formula & symmetry & case & theory & defect formation energy [eV] \\
\hline
AlVO$_{4}$ (aluminium vanadate) & Cmcm & Vac$_\text{O}^{0}$ center, oxygen-rich environment & r2SCAN+rVV10 & 5.08 \\
ordered Zr$_{0.75}$Ti$_{0.25}$N & R$\bar{3}$m & V$_\text{N}^{0}$ center, nitrogen-rich environment & r2SCAN & 3.24 \\
Mg10Zn10Ge2Si18AsN39 & P1 & neutral Zn vacancy, Zn-rich & r2SCAN & 2.22 \\
Sc5Zr5N4 & P-3m1 & neutral N vacancy, N-rich & PBEsol & 4.18 \\
BaFe$_{2}$O$_{12}$Sr$_{3}$Ti$_{2}$ & P4/mmm & V$_\text{O}^{0}$ center, oxygen-rich environment & r2SCAN+U & 0.42 \\
As$_{2}$Mg$_{2}$Sr$_{3}$Te$_{2}$ & R$\bar{3}$m & V$_\text{Te}^{0}$ center, tellurium-rich environment & r2SCAN+rVV10 & 4.52 \\
Al$_{4}$LiMgO$_{16}$V$_{6}$ & R$\bar{3}$m & Vac$_\text{O}^{0}$ center, oxygen-rich environment & r2SCAN & 6.18 \\
PbS$_{4}$Sc$_{2}$ & Pnma & V$_\text{Sc}^{0}$ center, scandium-rich environment & r2SCAN & 7.55 \\
Ca9Bi2Te6 & P21/c & neutral Te vacancy, Te-rich & r2SCAN+rVV10 & 4.44 \\
scheelite-type strontium molybdate & - & V$_\text{O}^{0}$ center, oxygen-rich environment & r2SCAN & 5.40 \\
S$_{2}$Sc$_{3}$Si & Immm & V$_\text{S}^{0}$ center, sulfur-rich environment & r2SCAN & 4.64 \\
Ca$_{7}$Co$_{4}$N$_{12}$Na$_{5}$ & Pm & V$_\text{N}^{0}$ center, nitrogen-rich environment & r2SCAN & 0.68 \\
CsPdSe & C2/m & V$_\text{Se}^{0}$ center, selenium-rich environment & r2SCAN & 3.27 \\
NaS$_{4}$SiSr$_{4}$ & Ccce & V$_\text{S}^{0}$ center, sulfur-rich environment & r2SCAN & 5.04 \\
LiN$_{4}$Si$_{6}$ & Cc & V$_\text{N}^{0}$ center, nitrogen-rich environment & r2SCAN & 4.34 \\
Cu$_{2}$GaInSe$_{2}$Te$_{2}$ & C2 & V$_\text{Cu}^{0}$ center, copper-rich environment & r2SCAN+rVV10 & 0.08 \\